rev-vdW-DF2 gives the Al(CH₃)₃* fragmentation step giving Al(CH₃)₂* + CH₃* on an Mo(111) slab (remark: this method missed its lab check) a forward activation barrier from the adsorbed reactant of 0.44 eV and an apparent activation energy relative to the gas-phase reactant of -2.66 eV.
rev-vdW-DF2 predicts that the loss of one H atom from adsorbed CH₃C(C)CHC(CH₂)CH₃ to the Ru(0001) surface, leaving CH₃C(C)CHC(CH)CH₃* and H* (remark: this method missed its lab check) has a forward activation barrier from the adsorbed reactant of 0.31 eV.